Simulation summary

ordered Sn<sub>0.5</sub>Si<sub>0.5</sub>F<sub>3</sub> in C2/c; r2SCAN; electron effective mass m* 0.87 m₀
RaPbF4 in P4/nmm; r2SCAN+rVV10; electron effective mass m* 0.63 m₀
U2Cm3O10 in Cm; r2SCAN+U; electron effective mass m* 7.10 m₀
K<sub>2</sub>SrBe<sub>2</sub>F<sub>8</sub> in R-3m; r2SCAN; electron effective mass m* 0.57 m₀
LaMoO4F in C2/m; r2SCAN; electron effective mass m* 1.70 m₀
Er2O2(CN2) in P-3m1; r2SCAN; electron effective mass m* 0.70 m₀
cesium titanium trichloride in C2/m; r2SCAN+U+rVV10; electron effective mass m* 15.00 m₀
AcBr2F in R3m; r2SCAN+rVV10; electron effective mass m* 0.78 m₀